DFT results

Compound; Space group; System; Theory; Remark; Transition level above valence band (+3/+2) [eV]; Transition level below conduction band (+3/+2) [eV]; Transition level above valence band (0/-1) [eV]; Transition level below conduction band (0/-1) [eV]
Y(CN2)F; P21/m; Si on N's site, site 2e at 0.56 0.25 0.78; r2SCAN with HSE06 band edges; further charges may be stable; 1.39; 3.17; 2.79; 1.76